Simulation summary

formula, symmetry, system, functional, remark, result
V3Ca2O8, "C2/m, no. 12", "(110) slab, outermost layer O, subsurface O and CaV", r2SCAN+U, -, moment within spheres of topmost atoms (V) 0.65 μB
MnGa2F6, C2/c, "(010) surface, ending in 2 F over 2 F", r2SCAN+U, -, moment within spheres of topmost atoms (Mn) 4.14 μB
TiPo, "P63/mmc, no. 194", "(10-10) slab, outermost layer Po, subsurface 2 Ti", r2SCAN meta-GGA, -, moment within spheres of topmost atoms (Ti) 1.45 μB
nickelpicromerite (K2Ni(SO4)2·6H2O), -, "(001) slab, outermost layer H, subsurface half a layer of H, OH, 2 O, KH and SO2H", r2SCAN+U, -, moment within spheres of topmost atoms (Ni) 1.73 μB
V2CrS4, "C2/m, no. 12", "(110) slab, outermost layer S, subsurface V", r2SCAN meta-GGA, -, moment within spheres of topmost atoms (V) 0.75 μB; moment within spheres of topmost atoms (Cr) 3.13 μB
Co4Mn3Si, "I4/mmm, no. 139", "(101) slab, outermost layer half a layer of Mn, subsurface Co, Mn, Co and Si", r2SCAN meta-GGA, -, moment within spheres of topmost atoms (Mn) 3.88 μB
NaBa2OsO6, Fm-3m, "(111) surface, ending in half a plane of Na over Ba", r2SCAN meta-GGA, -, moment within spheres of topmost atoms (Os) 0.41 μB
Sr2CoB2O6, "C2/m, no. 12", "(001) slab, outermost layer Sr, subsurface 2 O", r2SCAN+U, -, moment within spheres of topmost atoms (Co) 2.62 μB
Rh2MnZr, "P4/mmm, no. 123", "(111) slab, outermost layer Rh2MnZr, subsurface Rh2MnZr", r2SCAN meta-GGA, -, moment within spheres of topmost atoms (Mn) 4.21 μB; moment within spheres of topmost atoms (Rh) 0.27 μB
TiFeP, Pnma, "(001) surface, ending in Ti over P", r2SCAN meta-GGA, -, moment within spheres of topmost atoms (Fe) 2.58 μB
DyCrB4, Pbam, "(100) surface, ending in B (out of DyCrB2) over B, DyCrB (out of DyCrB2) and B", r2SCAN meta-GGA, 4f moments left out, moment within spheres of topmost atoms (Cr) 1.20 μB
Fe3Zr2Si, "P63/mmc, no. 194", "(10-10) slab, outermost layer Zr2Fe, subsurface 2 Fe", r2SCAN meta-GGA, -, moment within spheres of topmost atoms (Fe) 2.90 μB; moment within spheres of topmost atoms (Zr) 0.55 μB
CrBa2O3F, "P4/nmm, no. 129", "(001) slab, outermost layer F, subsurface Ba", r2SCAN+U, -, moment within spheres of topmost atoms (Cr) 2.31 μB
C22H34Co2N2O20, "P-1, no. 2", "(100) slab, outermost layer O (out of CO), subsurface half a layer of H, CO, O, half a layer of H, H, C (out of CO) and C", r2SCAN+rVV10, -, moment within spheres of topmost atoms (Co) 2.58 μB
RbNiBr3, P63/mmc, "(21-30) surface, ending in half a plane of Br over Br (out of RbBr), Rb (out of RbBr), half a plane of Br, 2 Ni, 2 Br, RbBr, RbBr, 2 Br and 2 Ni", r2SCAN+U+rVV10, -, moment within spheres of topmost atoms (Ni) 1.63 μB
SnMnCa, "P4/nmm, no. 129", "(101) slab, outermost layer Sn, subsurface Mn", r2SCAN meta-GGA, -, moment within spheres of topmost atoms (Mn) 3.95 μB
Fe2P2O7, P-1, "(001) surface, ending in 2 O over Fe", r2SCAN+U, -, moment within spheres of topmost atoms (Fe) 3.36 μB
Bi2Ti3, "R-3m, no. 166", "(10-11) slab, outermost layer Bi, subsurface Ti", r2SCAN meta-GGA, -, moment within spheres of topmost atoms (Ti) 0.22 μB
rock-salt MnO, "Fm-3m, no. 225", "(100) slab, outermost layer MnO, subsurface MnO", r2SCAN+U, -, moment within spheres of topmost atoms (Mn) 4.22 μB
Ta4MnS8, "P63/mmc, no. 194", "(10-10) slab, outermost layer Ta, subsurface 2 S", r2SCAN meta-GGA, -, moment within spheres of topmost atoms (Mn) 4.03 μB
patronite VS4, -, "(11-1) slab, outermost layer 2 S, subsurface S", r2SCAN+rVV10, -, moment within spheres of topmost atoms (V) 0.96 μB
Cr3Ge, "Pm-3n, no. 223", "(110) slab, outermost layer half a layer of Ge, subsurface Cr", r2SCAN meta-GGA, -, moment within spheres of topmost atoms (Cr) 3.24 μB
Ba2FeGe2O7, P-421m, "(101) surface, ending in O over Ba, 2 O, Ge and FeO", r2SCAN+U, -, moment within spheres of topmost atoms (Fe) 3.30 μB
IrPtSr2O6, "C2/m, no. 12", "(100) slab, outermost layer Sr, subsurface O", r2SCAN meta-GGA, -, moment within spheres of topmost atoms (O) 0.42 μB; moment within spheres of topmost atoms (Ir) 0.95 μB
CuAg2YF8, "P-1, no. 2", "(011) slab, outermost layer half a layer of Cu, subsurface F", r2SCAN meta-GGA, -, moment within spheres of topmost atoms (Cu) 0.77 μB
MnCuLaSe3, "P21/m, no. 11", "(001) slab, outermost layer Se, subsurface MnSe", r2SCAN meta-GGA, -, moment within spheres of topmost atoms (Mn) 4.40 μB
C14H18Cu2N2O14, "P-1, no. 2", "(01-1) slab, outermost layer H (out of HO), subsurface HO, 2 H, 2 H, O (out of HO) and H", r2SCAN+rVV10, -, moment within spheres of topmost atoms (Cu) 0.68 μB
MoCrF6, "R-3, no. 148", "(01-12) slab, outermost layer F, subsurface 2 F", r2SCAN+U, -, moment within spheres of topmost atoms (Cr) 2.31 μB; moment within spheres of topmost atoms (Mo) 1.52 μB
AlMnGe, "Pnma, no. 62", "(001) slab, outermost layer Al, subsurface Ge", r2SCAN meta-GGA, -, moment within spheres of topmost atoms (Mn) 3.29 μB
Heusler SnNbCo2, -, "(111) slab, outermost layer half a layer of Sn, subsurface Co", r2SCAN meta-GGA, -, moment within spheres of topmost atoms (Co) 1.30 μB
Cr3GeC, "Cmcm, no. 63", "(130) slab, outermost layer Ge, subsurface 3 Cr", r2SCAN meta-GGA, -, moment within spheres of topmost atoms (Cr) 2.48 μB
D019 WCo3, P63/mmc, "(10-11) surface, ending in 2 Co over WCo", r2SCAN meta-GGA, -, moment within spheres of topmost atoms (Co) 1.77 μB